Simulation summary

r2SCAN gives PrBS₃ in No. 33 a root-mean-square displacement of sulfur atoms along a at 298 K of 0.109 Å, a √⟨u_b²⟩ of S at 298 K of 0.102 Å and a r.m.s. amplitude of thermal vibration of S along the c-axis at T = 298 K of 0.096 Å.
r2SCAN+U predicts that MnRhSbO₆ in No. 15 has a d ln M/d ln V of 1.31 and a bulk modulus of elasticity of 128 GPa.
r2SCAN+rVV10 with HSE06 band edges predicts that Fm-3m PbTe(100) on P42/mmc PtS(101) (remark: this method missed its lab check) has a conduction band offset of PbTe with respect to PtS of -0.84 eV.
r2SCAN predicts that the 193Ir nuclear gamma resonance (NGR) spectrum of MgIr₂Al₂ in No. 127 has a quadrupolar splitting for Ir of -5.12 mm/s, a principal EFG component V_zz at the Ir site of -33.0 ×10²¹ V/m² and a η_Q(Ir) of 0.17.